DFT results

compound; system; functional; remark; result
O vacancy with added H near the amorphous HfO2/amorphous Al2O3 interface; 5.0 Å deep in a-Al2O3, measured from interface 1; TASK; "one site in one model; a metastable level in HSE06; the same calculation in HSE06 missed its lab check"; "ε(+1/0) − E_VBM, a-HfO2 4.23 eV; ε(0/-1) − E_VBM, a-HfO2 4.42 eV"
an O vacancy with added H near the interface of amorphous HfO2 on amorphous SiO2; 5.5 Å into the amorphous SiO2 from interface 1; HSE06; "one site in one model; the passivant doesn't stay bonded at the defect; its depth differs with its charge; this method missed its lab check"; ε(+1/-1) − E_VBM, a-HfO2 3.67 eV